DFT results

Calculations on monoclinic AuBiCeCaO6 (P2/m) with DFT (PBEsol) yield a calculated bandgap energy of 1.1 eV.

With r²SCAN+rVV10, we obtain for tetragonal Cd2TeSe (I-42d) a bulk elastic modulus of 48 GPa.